Crystal, Case, Functional, Remark, Zero-point correction to the transition-state energy (relative to the free gas and the empty glass) [eV]
organosilicate glass (SiCOH) with CH2 as a quarter of its bridges (modelled as Si32C16O48H32), "reaction Si-C + H2S → Si-SH + H-C of one molecule with one Si-C bond, at one 1.84 Å bond picked as typical, with the attacked Si bonded to 3 O and 1 C, and the leaving C to 2 H and 2 Si at angles of 110°, 110° and 110° to the bond", r²SCAN+rVV10, the glass is a bond-switching model; other bonds change too, 0.03